Calculated properties

Mo2GaC MAX phase (10-10), 10.5 Å thin film
functional: PET-MAD-S 1.6 (machine-learned potential)
E_surf: 2.57 J m-2

CrIr5 (010) [Cmmm, no. 65], 17.0 Å thin film
functional: PBEsol
E_surf: 3.13 J m-2